Calculated properties

- Ba3Mo2O9 in No. 167: DFT-r2SCAN depth of the self-trapped hole's level 2.12 eV, hole self-trapping energy 0.80 eV, depth of the level of a hole self-trapped on O 2.12 eV
- HfSe2I2 in No. 12: r²SCAN+rVV10 depth of the self-trapped hole's level 0.47 eV, hole self-trapping energy 0.15 eV
- orthorhombic magnesium germanium nitride: r²SCAN+rVV10 depth of the self-trapped hole's level 0.56 eV, hole self-trapping energy 0.022 eV
- Li7NbO6 in No. 146: r²SCAN+rVV10 depth of the self-trapped hole's level 2.30 eV, hole self-trapping energy 0.838 eV
- Sr2CuO2Cl in R-3m: DFT-r2SCAN depth of the self-trapped hole's level 1.13 eV, hole self-trapping energy 0.51 eV
- Sr3(BO3)2 in R-3c: DFT-r2SCAN depth of the self-trapped hole's level 2.13 eV, hole self-trapping energy 0.75 eV
- RbHf2(AsO4)3 in R-3c: DFT-r2SCAN depth of the self-trapped hole's level 2.42 eV, hole self-trapping energy 0.85 eV
- Sr3SiO5 (tristrontium silicate) in No. 140: DFT-r2SCAN depth of the self-trapped hole's level 1.88 eV, hole self-trapping energy 0.78 eV